DFT results

thermally driven ALD of Rh on Rh(111) with (1,5-cyclooctadiene)(2,4-pentanedionato)rhodium followed by H2O2, doses: 10 Pa for 2 s then 100 Pa for 10 s, with 5 s purges, acac: acetylacetonate, cod: 1,5-cyclooctadiene; a mean-field microkinetic model on rev-vdW-DF2 (worse than guessing on published processes) (remark: this model missed its lab check; the model has no sink for the precursor's carbon, so any that stays limits growth; no growth of Rh, with solid C favoured; that may be false, as this functional puts deposition too far uphill); net Rh growth per cycle (100 °C) 0.00 atoms/nm²
aqueous-phase H⁺ dissociation step from C3H3O4⁻ to C3H2O4²⁻, ligand, in any protonation state: malonate; r2SCAN-D4/SMD//B3LYP-D4 with no outer waters and a literature proton hydration energy (remark: the same calculation in ωB97M-V/SMD missed its lab check; the method's mean absolute error on like measurements is 3.4 log units); pKa at 25 °C 13.9
monoclinic InGaZnO4 (IGZO) (space group P2/m), Pt-on-Ga substitution, Ga and Zn ordered in rows, charge 0, spin 1/2, about Cs symmetry, nucleus: Ga with 5 O at 1.91 to 2.02 Å, 3.14 Å from the atom with the most spin; r2SCAN on HSE06 geometries (remark: the isotropic part lacks core polarization; in a test radical the isotropic part was over 25% off the all-electron value); isotropic ⁶⁹Ga hyperfine coupling a -28.5 MHz; axial ⁶⁹Ga hyperfine coupling b (A∥ = a + 2b) 0.41 MHz
hexagonal Ru (ruthenium) (space group P63/mmc), yttrium on a ruthenium site at an I1-type (0001) stacking fault; r²SCAN (remark: this method missed its lab check; the reference site may not be converged); change in the fault energy per 1% of sites (estimated for a dilute random solution) -29.5 mJ/m²
amorphous In-Ga-Zn-O (In:Ga:Zn = 2:1:1), O atom (bonded to 2 In and 1 Zn; 2.82 Å from the defect) at an O vacancy holding one H (charge +1; as H on metal; the missing O was bonded to 1 In, 1 Ga and 1 Zn; nearest metals Ga at 1.8 Å, In at 2.3 Å, Zn at 2.6 Å, Ga at 3.3 Å and Zn at 3.5 Å); HSE06 on r2SCAN geometries (remark: such values missed their lab check; a learned potential made the glass); quadrupole coupling C_Q of ¹⁷O 5.28 MHz
gas-phase ion-pair formation e⁻ + MoO2MeCl → MoO2Me⁺ + Cl⁻ + e⁻; CCSD(T)//ωB97X-D3(BJ) (remark: not checked against measurements; some of this molecule's thresholds have a large triples correction); thermochemical threshold energy at 0 K 9.49 eV
the aqueous cleavage of the Ge-O bond of GeCl(OH)2-OGeH3 (a cluster model of GeO2) by acid hydrolysis with H3O⁺, 3 further explicit waters, etchant at 1 mol/L, associative path; ωB97M-V/C-PCM//B3LYP-D4 (remark: this method missed its lab check; the change with temperature is unreliable); log10 of the Eyring rate per bond in s⁻¹ (80 °C, 1 mol/L of etchant) 2.3; log10 of the Eyring rate per bond in s⁻¹ (160 °C, 1 mol/L of etchant) 2.3
Si (silicon), Fe interstitial defect, net spin 3 μB at charge +1 and 2 μB at charge 0; DD-r2SCAN (remark: this level is far from its measurements; such barriers missed their lab check, and real ones can be far lower); Marcus capture barrier (electron capture at charge +1) 0.74 eV; Marcus capture barrier (hole capture at charge 0) 0.44 eV
adsorbed CH3CH on Mo(110); RPBE//rev-vdW-DF2 (remark: the same calculation in rev-vdW-DF2 missed its lab check); formation energy (against CH4(g) and H2(g)) 1.62 eV
gas-phase reaction BCl3 + NH3 → BCl2(NH2) + HCl; ωB97M-V//PBE0-D3(BJ) (remark: not checked against measurements); reaction enthalpy at 298 K -54.5 kJ/mol; Gibbs energy of reaction at 298 K and 1 bar -54 kJ/mol; Gibbs energy of reaction at 500 K and 1 bar -54 kJ/mol; Gibbs energy of reaction at 700 K and 1 bar -55 kJ/mol
gas-phase reaction CoCp(CO) + SiH(OSiH3)3 → CoH(Si(OSiH3)3)Cp(CO), second reactant: a molecular model of a hydride; surface modeled: silica; r2SCAN-D4//ωB97X-D3(BJ) (remark: not checked against measurements; the bond is only partly broken in the product); reaction enthalpy at 298 K -133.1 kJ/mol
CH3N* → CH3* + N* on the Si-terminated NbSi2(10-12) surface; rev-vdW-DF2 (remark: this method missed its lab check; the surface itself rearranges); activation barrier from the adsorbed reactant 1.83 eV
AlH3* → AlH2* + H* on Cu(111); r2SCAN+rVV10//rev-vdW-DF2 (remark: this method puts whole depositions too far uphill); reaction energy (each species adsorbed separately) -0.07 eV
cubic Ag (silver) (space group Fm-3m), interstitial carbon at an intrinsic stacking fault on the (111) plane; r2SCAN (VASP) (remark: not checked against measurements); segregation energy (on the lowest site in the fault, negative if bound) -0.181 eV
amorphous In-Ga-Zn oxide (In:Ga:Zn = 4:2:3), O atom (neighbours In at 2.18 Å (which has 5 O), In at 2.20 Å (6 O), In at 2.28 Å (4 O), In at 2.30 Å (6 O); 5.05 Å from the defect) at an O vacancy (charge +1; the missing O was bonded to 2 In and 2 Zn; nearest metals In at 2.0 Å, Zn at 2.2 Å, Zn at 2.6 Å, In at 3.2 Å and In at 3.5 Å); HSE06 on r2SCAN geometries (remark: a learned potential made the glass; it may ionize in a larger cell; this form is never the stable one in HSE06); net s spin on the atom (in its PAW sphere) 0.011 electrons; net p spin on the atom (in its PAW sphere) 0.040 electrons
cubic W (tungsten) (space group Pm-3n), Cu diffusion via vacancies, on W's site, paired with a vacancy of W; r²SCAN; Bader charge of Cu (in the lowest state) -0.51 e; magnetic moment of Cu (in the lowest state) 0.0 μB; relaxation volume (in the lowest state) -11.0 Å³; shortest Cu-W distance (in the lowest state) 2.74 Å
amorphous phase of Si3N4, one Ne atom, at one cell's lowest site, centred 2.7 Å from the nearest atom of the undisturbed glass, closest contact Ne to N 2.72 Å; PBE0-D3(BJ) on r2SCAN+rVV10 geometries (remark: not checked against measurements; a learned potential made the glass); solution energy (from the free gas, negative if bound) 0.19 eV
reaction CpH* → (Cp)* + H* on N-terminated ε-TaN(10-11); RPBE//rev-vdW-DF2 (remark: not checked against measurements); reaction energy (each species adsorbed separately) -0.47 eV
NO* adlayer on hexagonal MoSi2(10-11) (Si termination), 1.07 nm² cell; r2SCAN+rVV10//rev-vdW-DF2 (remark: not checked against measurements; the surface itself rearranges; may be too high, as it was run without spin); mean adsorption energy per adsorbate (negative if bound) (8.4 per nm²) -1.95 eV
C2H4* → CH2CH* + H* on the Si-terminated Mo3Si(110) surface; harmonic transition-state theory on r2SCAN+rVV10//rev-vdW-DF2 (remark: the same calculation in rev-vdW-DF2 missed its lab check on barriers); log10 of the forward rate constant in s⁻¹ (200 °C) 6.1; log10 of the forward rate constant in s⁻¹ (300 °C) 7.2; log10 of the forward rate constant in s⁻¹ (400 °C) 8.0; log10 of the backward rate constant in s⁻¹ (300 °C, per site at unit coverages) 8.1; log10 of the reaction probability per collision from the gas (300 °C) -2.1
amorphous SiO2 with 4.1 OH/nm², reaction [CH3O3S]* + HfCp(NMe2)3 → NMe2* + [CH3O3S]Hf(C5H5)(NMe2)2 (HfCp(NMe2)3 = (cyclopentadienyl)tris(dimethylamido)hafnium) at a full inhibitor layer of methanesulfonic acid (bound by MeSO3H + OH* → CH3SO3* + H2O; 3.4 per nm²), less one molecule per cell,, 1.45 nm² cell, gas at 10 Pa; transition-state theory on HSE06-D3(BJ)//r2SCAN+rVV10 (remark: not checked against measurements; one patch of a glass that a learned potential made; the slab has a lower form; with estimated vibrations); log10 of the rate constant of the reaction from the adsorbed state in s⁻¹ (250 °C) -0.3
Mg-substituted wurtzite ZnO (16.7% cation-site substitution), (0001) film at +1% biaxial strain, one quasi-random Zn40Mg8O48 cell, single domain; r2SCAN+rVV10 (remark: this method missed its lab check); piezoelectric constant d33,f of a clamped film (along its normal) 8.18 pm/V
amorphous In-Ga-Zn-O (In:Ga:Zn = 10:1:1), 6 Zn atoms, defect-free, quenched sample 1; r²SCAN (remark: not checked against measurements; a learned potential made the glass); mean initial-state Zn 1s binding-energy shift (of the 4 bonded to 4 O, relative to the mean of all) 0.09 eV
interstitial H near the interface of Si4O5N2 on Si(001), 5.5 Å into the Si from interface 1, bonded to 2 Si at charge +1, bonded to 1 Si at charge -1; TASK (remark: one site in one model; shallow levels aren't counted; its depth differs with its charge); stable charge with the Fermi level at the VBM of Si 1 e; stable charge with the Fermi level at the CBM of Si -1 e
adsorbate-free Ru(0001) against model SiOCH (methylated a-SiO2, 2.8 Si-bound CH3 and 1.4 OH per square nanometre), initial uptake of tricarbonyl(1,3-cyclohexadiene)ruthenium after the inhibitor trimethoxy(propyl)silane (100 Pa; a full layer wherever it stays), precursor at 10 Pa; transition-state theory on rev-vdW-DF2//r2SCAN+rVV10 (no better than guessing on published processes) (remark: this method missed its lab check on sticking probabilities; first steps on ideal surfaces, not a film's selectivity; one patch of a glass that a learned potential made; the limits are for a further step that takes 1 s or no time; the slab may have a lower form; this approach missed its lab check on selectivity; uptake on Ru(0001) is rough); lower limit of log10 of the uptake rate on Ru(0001) over that on SiOCH (150 °C) -3.8; lower limit of log10 of the uptake rate on Ru(0001) over that on SiOCH (250 °C) -3.0; lower limit of log10 of the uptake rate on Ru(0001) over that on SiOCH (350 °C) -2.4; upper limit of log10 of the uptake rate on Ru(0001) over that on SiOCH (150 °C) -1.4; upper limit of log10 of the uptake rate on Ru(0001) over that on SiOCH (250 °C) -1.2; upper limit of log10 of the uptake rate on Ru(0001) over that on SiOCH (350 °C) -1.1
Mo substituting for Sc at the Σ5 (210)[001] symmetric tilt grain boundary in L12 Al3Sc, most stable site, one solute atom per 1.12 nm²; r²SCAN; shortest Mo-Al distance from the solute 2.65 Å; Voronoi volume of the Mo solute 16.4 Å³
third intermediate in the aqueous cleavage of the Si-O bond of SiF2-O in the ring SiF2O(SiH2O)4 (a cluster model of SiO2) by HF2⁻, 3 further explicit waters, etchant at 1 mol/L, associative path; at this point: adduct; B3LYP-D4/C-PCM; Si-O distance (bond to the leaving group) 1.928 Å
amorphous Ta2O5 with 4.7 OH per nm², carrying the product of O-H* + MoO2Cl2 → O-MoO2Cl* + HCl, reaction MoO2Cl* + H2 → MoHO2* + HCl, 1.27 nm² cell, gas at 10 Pa; transition-state theory on r2SCAN+rVV10 (remark: not checked against measurements; one patch of a glass that a learned potential made; the precursor's own reaction is doubtful; the reference surface relaxed to a lower form; the slab has a lower form); log10 of the net rate per site in s⁻¹, ignoring competing reactions (150 °C) -13.4; log10 of the net rate per site in s⁻¹, ignoring competing reactions (250 °C) -10.4; log10 of the net rate per site in s⁻¹, ignoring competing reactions (350 °C) -8.4; log10 of the net rate per site in s⁻¹, ignoring competing reactions (450 °C) -6.9
gas-phase dissociative ionization e⁻ + ZrCpBr3 → ZrBr3⁺ + Cp + 2 e⁻; ωB97M-V//ωB97X-D3(BJ) (remark: not checked against measurements); thermochemical threshold energy at 0 K 12.00 eV
wurtzite AlN (space group P63mc), Se on N's site, charge -1, no free-carrier scattering, 1e20 defects/cm³; HSE06 (partly with r2SCAN force constants) + T-matrix and Boltzmann transport (remark: the same calculation in r2SCAN missed its lab check on dopants that give free carriers; the defect's scattering is probably a little low); lattice thermal conductivity at 300 K (perpendicular to c) 115 W/(m K); lattice thermal conductivity at 300 K (along c) 114 W/(m K)
CF3CFCN⁻ formation by electron attachment to gas-phase C2F5CN with loss of a neutral fluorine atom, parent molecule: pentafluoropropionitrile; PBE0-D3(BJ)//ωB97X-D3(BJ) (remark: not checked against measurements); thermochemical threshold energy at 0 K 1.80 eV
gas-phase dissociative ionization e⁻ + GaMe2(OH) → GaMe2 + OH⁺ + 2 e⁻; PBE0-D3(BJ)//ωB97X-D3(BJ) (remark: not checked against measurements); thermochemical threshold energy at 0 K 17.47 eV